Calculated properties

crystal; space group; method; calculated density [g/cc]; average nearest-neighbor distance [Å]; cell length a [Å]; unit cell dimension b [Å]; lattice constant c [Å]; mean distance between the molybdenum site and the 12 closest atoms [Å]
HfMoGe2; Immm; GGA-PBE; 10.07; 2.645; 3.512; 4.899; 8.043; 2.949